Calculated properties

A free-standing 0.79 nm diameter [0001] nanowire of Ti (P63/mmc) (13 atoms per repeat) was studied in RPBE on rescaled r²SCAN geometries (remark: this method missed its lab check on elements' work functions; partly reconstructed from the ideal cut), where its work function equals 3.27 eV.
NiSi(010) (Pnma, b < a and b < c) with 0.9 N atoms per nm² adsorbed on the clean surface (cell area 1.13 nm²) was studied in r²SCAN+rVV10 (remark: a rebuilt layer, which a real surface needn't reach; the starting surface has a lower form), where its work function equals 4.91 eV and its change in work function from the unmodified surface equals 0.13 eV.